First-principles data

## AgAlBaGe2 (space group I-4m2, tetragonal), neutral Ge_Al, 25-atom simulation cell
HSE results
DOS within ~0.4 eV of EF: 0.265 states/eV per atom

## IrMgP (space group P-62m, hexagonal), As_P (next to 3 Ir and 6 Mg), As doping level: 16.7%
GGA-PBEsol results
DOS within ~0.4 eV of EF: 0.282 states/eV per atom

## C6Si4TaTi (space group P3m1, trigonal)
r2SCAN+SOC results
DOS within ~0.4 eV of EF: 0.164 states/eV per atom

## AgMgY2 (space group Fm-3m, cubic)
HISS results
DOS within ~0.4 eV of EF: 0.649 states/eV per atom

## IrSi3U (space group I4mm, tetragonal), Pd_Ir, 1 of 5 replaced
HISS results
DOS within ~0.4 eV of EF: 0.240 states/eV per atom
spin polarization near the Fermi level: 8.26 %
total spin magnetic moment of the cell: 13.79 μ_B
largest local magnetic moment (spin contribution): 2.543 μ_B

## Fe6Ga6Y (space group Immm, orthorhombic), neutral Fe_Ga (site 2 of 3), 26-atom simulation cell
HSE results
DOS within ~0.4 eV of EF: 0.372 states/eV per atom
spin polarization near the Fermi level: -17.27 %
total spin magnetic moment of the cell: 34.08 μ_B
largest local magnetic moment (spin contribution): 3.292 μ_B

## AsScTe (space group P4/nmm, tetragonal), Ge_As, 1 of 8 replaced
GGA-PBEsol results
DOS within ~0.4 eV of EF: 0.328 states/eV per atom

## Sc3Se (space group P1), neutral Sc vacancy (13-fold site), 32-atom cell
HSE12 results
DOS within ~0.4 eV of EF: 0.663 states/eV per atom